Simulation summary

crystal; symmetry; method; result
tetragonal AcClTe; P4/nmm; r2SCAN+rVV10; "actinium electric field gradient (V_zz) -3.44 ×10²¹ V/m²; actinium electric field gradient (EFG) asymmetry parameter 0.00; tellurium electric field gradient (V_zz) -9.31 ×10²¹ V/m²; tellurium electric field gradient (EFG) asymmetry parameter 0.00; chlorine electric field gradient (V_zz) 3.68 ×10²¹ V/m²; chlorine electric field gradient (EFG) asymmetry parameter 0.00"
monoclinic CaMnO₈P₂; C2/m; r2SCAN+U; "calcium electric field gradient (V_zz) -3.75 ×10²¹ V/m²; calcium electric field gradient (EFG) asymmetry parameter 0.75; absolute value of eQV_zz/h at the calcium nucleus 3.70 MHz; highest nuclear quadrupole resonance frequency of calcium 0.744 MHz; manganese electric field gradient (V_zz) -4.02 ×10²¹ V/m²; manganese electric field gradient (EFG) asymmetry parameter 0.13"
trigonal AsKO₆Ru; P312; r²SCAN; "oxygen electric field gradient (V_zz) 7.93 ×10²¹ V/m²; oxygen electric field gradient (EFG) asymmetry parameter 0.73; absolute value of eQV_zz/h at the oxygen nucleus 4.91 MHz; highest nuclear quadrupole resonance frequency of oxygen 1.36 MHz"
cubic Br₁₅PtZr₆; Im3̄m; r2SCAN+rVV10; "platinum electric field gradient (V_zz) 0.00 ×10²¹ V/m²; zirconium electric field gradient (V_zz) -5.50 ×10²¹ V/m²; zirconium electric field gradient (EFG) asymmetry parameter 0.00; absolute value of eQV_zz/h at the zirconium nucleus 23.4 MHz; highest nuclear quadrupole resonance frequency of zirconium 7.03 MHz"
Ti2V2Mo3; C2/m; r²SCAN; "titanium electric field gradient (V_zz) -1.06 ×10²¹ V/m²; titanium electric field gradient (EFG) asymmetry parameter 0.31; absolute value of eQV_zz/h at the titanium nucleus 6.35 MHz; highest nuclear quadrupole resonance frequency of titanium 1.35 MHz; vanadium electric field gradient (V_zz) -0.96 ×10²¹ V/m²; vanadium electric field gradient (EFG) asymmetry parameter 0.99"
tetragonal Ni₃VZn₂; P4/mmm; r²SCAN; "vanadium electric field gradient (V_zz) 0.98 ×10²¹ V/m²; vanadium electric field gradient (EFG) asymmetry parameter 0.00; absolute value of eQV_zz/h at the vanadium nucleus 1.23 MHz; highest nuclear quadrupole resonance frequency of vanadium 0.264 MHz; zinc electric field gradient (V_zz) -1.36 ×10²¹ V/m²; zinc electric field gradient (EFG) asymmetry parameter 0.00"
orthorhombic B₃CY₂; Pmm2; r²SCAN; "carbon electric field gradient (V_zz) 0.84 ×10²¹ V/m²; carbon electric field gradient (EFG) asymmetry parameter 0.78"
tetragonal Cl₄FGaK₂; P4/mmm; r2SCAN+rVV10; "fluorine electric field gradient (V_zz) 15.2 ×10²¹ V/m²; fluorine electric field gradient (EFG) asymmetry parameter 0.00"